MS2 run on CaMgSe₂ [P4̄m2] (remark: doubtful: it includes the strain energy of another functional's geometry) finished: excess enthalpy over a mechanical mixture of F4̄3m MgSe and F4̄3m CaSe = 35.69 meV atom⁻¹
LDA run on Ca₂MgSe₃ [Cc] (remark: doubtful: it includes the strain energy of another functional's geometry) finished: excess enthalpy over a mechanical mixture of F4̄3m MgSe and F4̄3m CaSe = 14.77 meV atom⁻¹